Computed values

HfVSe₂Te₂, nanosheet, uniaxial ε = +1% along the shortest lattice translation; DFT (PBE); unit-cell parameter a: 3.734 angstrom; unit-cell edge length b: 6.362 angstrom; mean nearest-neighbour (NN) spacing: 2.640 angstrom; thickness excluding van der Waals radii: 3.406 angstrom; shortest center-to-vertex distance in the Hf coordination polyhedron: 2.613 angstrom; maximum first-shell bond length around hafnium: 2.914 angstrom